Calculated properties

DFT-r2SCAN gives the (110) surface of BiSn₂Pt₃Hf₂Lu (space group Cmc2₁) a γ_surf of 1.32 J m-2. DFT-r2SCAN predicts that the (331) surface of cubic Heusler GaMnNi₂ has a γ_surf of 1.83 J m-2.